Task: estimate the ωB97M-V//ωB97X-D3(BJ) result for gaseous RuO (name: ruthenium monoxide).
Answer: Ru 5s share of the orbital emptied by vertical ionization 50 %, Ru 4d share of the orbital emptied by vertical ionization 28 %, O 2p share of the orbital emptied by vertical ionization 15 %, share of the orbital emptied by vertical ionization that lies outside the free atoms' occupied shells 6 % and root-mean-square radius of the orbital emptied by vertical ionization 1.6 Å